Calculations on the (001) facet of TiZn2Sn (P4/mmm, No. 123) with r²SCAN yield a surface energy of 1.2 J/m².

With HSE, we obtain for TlPdSe2 (R-3m, No. 166) a theoretical least direct gap of 1.14 eV, a density of 6.55 g/cm³ and an energy above competing phases of 75 meV/atom.

With r2SCAN+rVV10, we obtain for sodium pentasulfide (Pnma, No. 62) a theoretical least direct gap of 1.96 eV.

Calculations on YGa (Cmcm, No. 63) with r²SCAN yield a largest atomic moment of 0.10 μB, a magnetisation of 0.06 T, a size of the spin polarisation at Fermi level of 42 % and a lead of parallel spins over the best other order of 11 meV per magnetic atom.

With HSE, we obtain for Rb3Ba4AgHf2Zr2Nb4O24 (Cmm2) a theoretical band gap of 3.8 eV.

With r²SCAN, we obtain for Ac3Pd4 (R-3, No. 148) a density of 10.19 g/cm³, an energy above competing phases of 19 meV/atom, a cohesive energy of 4.68 eV/atom and a states at Fermi level of 0.49 per eV per atom.

With r²SCAN, we obtain for MgHfCo4 (F-43m) a theoretical band gap of 0.0 eV.

Calculations on Hf2Ta2O9 (Amm2) with r²SCAN yield a shear modulus of 54 GPa and a Young's modulus of 150 GPa.

Calculations on PaTa2B3O12 (C2/c) with r²SCAN yield a bulk modulus of 160 GPa.

With GGA-PBEsol, we obtain for Cs7Ag4 (C2/m, No. 12) a theoretical band gap of 0.0 eV.

With HSE, we obtain for In3TeS2Cl3 (Cmc2_1, No. 36) a theoretical band gap of 2.9 eV.

Calculations on the (001) facet of SnBrF (P2_12_12_1, No. 19) with r²SCAN yield an ionization energy of 6.6 eV.

With r2SCAN+rVV10, we obtain for Sr3PbSeS3 (P4/nmm) a magnetic moment of 0.0 μB per atom.

Calculations on rutile (titanium dioxide) with r2SCAN with independent particles and HSE06's gap, at 589 nm yield a birefringence at 589 nm, if that lies below the direct gap of 0.211 and a refractive index at 589 nm, if that lies below the direct gap of 2.56.

With r2SCAN+rVV10, we obtain for Sc3Au3Sb4 (I-43d, No. 220) a volume of 22 Å³ per atom.

Calculations on WMo2O6 (P-31m, No. 162) with r2SCANh yield a largest atomic moment of 1.18 μB and a magnetisation of 0.00 T.

Calculations on AlTi4N5 (R-3m, No. 166) with DFT-LDA yield a formation energy of -2.0 eV per atom.

Calculations on LiAg2SbSeS3 (Pc, No. 7) with r²SCAN yield a formation energy of -0.4 eV per atom.

With r²SCAN, we obtain for HfTi2GeN (Cmcm, No. 63) a volume of 14 Å³ per atom.

Calculations on the (100) facet of BaSrAg2O4 (P4/mmm, No. 123) with r²SCAN yield a surface energy of 0.9 J/m².

Calculations on KV4O9 (Pc, No. 7) with r2SCAN+U yield a bulk modulus of 33 GPa.

With Boltzmann transport at a constant relaxation time (r2SCAN's bands fitted to HSE06's, with spin-orbit coupling), we obtain for KGa5Te8 (P2, No. 3) (temperature: 600, bands: hse06, doping: 19) a Seebeck coefficient with 10¹⁹ holes per cm³ at 600 K from the bands alone of 479 μV/K, a conductivity mass with 10¹⁹ holes per cm³ at 600 K of 0.95 mₑ, a complexity factor with 10¹⁹ holes per cm³ at 600 K of 3.2, a peak power factor with holes at 600 K for 10 fs of 34.7 μW/(cm K²), a peak power factor with holes at 600 K for 10 fs along the best axis of 52.2 μW/(cm K²) and a ratio of the best axis's peak power factor with holes at 600 K to the worst axis's at that doping of 102.7.

Calculations on SmY2Ta3O12 (C2/c, No. 15) with r²SCAN (remark: without LO-TO splitting) yield a highest zone-center phonon of 826 cm⁻¹.

With HSE, we obtain for KNa8V3O3S9 (Cmc2_1, No. 36) a density of 2.23 g/cm³ and an energy above competing phases of 8 meV/atom.

Calculations on Ge5Se6 (C2/m, No. 12) with r²SCAN yield a root-mean-square Fermi velocity of 4.36 10⁵ m/s, a plasma frequency along a of 2.90 eV, a plasma frequency along b of 2.74 eV and a plasma frequency along c of 3.06 eV.

Calculations on AcHO (F-43m, No. 216) with r²SCAN yield a formation energy of -2.3 eV per atom.

With Boltzmann transport in two models of scattering (r2SCAN's bands fitted to HSE06's, with spin-orbit coupling), we obtain for Sn3Ge (P-4m2) a two-signed Seebeck coefficient at 300 K of -5 μV/K.

Calculations on MoS2 (P63/mmc) with HSE06+D3 yield a theoretical band gap of 1.2 eV.

Calculations on Ir2Pt6BeSi3 (Cmmm, No. 65) with r²SCAN yield a least Grüneisen parameter of a zone-centre line above 50 cm⁻¹ of 1.45, a highest zone-centre line's Grüneisen parameter of 2.17, a highest zone-centre line's slope with pressure of 4.31 cm⁻¹ per GPa, a highest vibration at Γ, without the longitudinal shift of 477 cm⁻¹, a highest Raman-active line's slope with pressure of 1.77 cm⁻¹ per GPa and a bulk modulus under hydrostatic pressure of 240 GPa.

Calculations on the (101) facet of LiTl2IrO6 (P2_1/c, No. 14) with r²SCAN yield a surface energy of 0.8 J/m².

Calculations on stannous fluoroborate (I-4, No. 82) with HSE06+D3 yield a theoretical least direct gap of 6.88 eV, a density of 3.33 g/cm³ and an energy above competing phases of 9 meV/atom.

Calculations on HgGeSe (P2_1/m, No. 11) with r2SCAN+rVV10, with independent particles yield a film's extinction coefficient k at 193 nm of 1.88, a film's refractive index n at 193 nm of 0.93 and a thickness for an optical density of 3 at 193 nm of 60 nm.